Calculated properties

According to r²SCAN, pyrite-type PtSb2 (Pa-3) has a bandwidth of hyperbolic dispersion of 0.00 eV, a chroma in the L*a*b* color space of 2, a CIE L* of 81, an a* of -1, a b* (yellowness/blueness) of -1 and a flat-surface solar absorptance of 45 %.
According to r2SCAN+rVV10, LiSrBi2Br (P4/nmm, #129) has a crystallographic density Dx of 5.32 g/cm3, a crystal binding energy relative to isolated atoms of 2.73 eV per atom and a D(EF) of 0.479 per eV per atom.
At the r2SCAN+rVV10 level, NaWO2N (P2_12_12_1, #19) shows a lowest optical phonon frequency of 47 cm⁻¹, a top of the phonon spectrum at Γ with the LO–TO correction applied of 1114 cm⁻¹, a total bandwidth of hyperbolic dispersion of 710 cm⁻¹ and a lowest IR-active phonon frequency of 78 cm⁻¹.
According to r2SCAN, averaged at 300 K, Zn4Si4Sb3As5 (P1, #1) has a mean hole effective mass mh* of 0.31 m_0.